DFT results

zinc-blende GaN (space group F-43m) by HSEsol → theoretical energy gap 3.2 eV [experiment: band gap = 3.23 eV (cubic, 300 K)]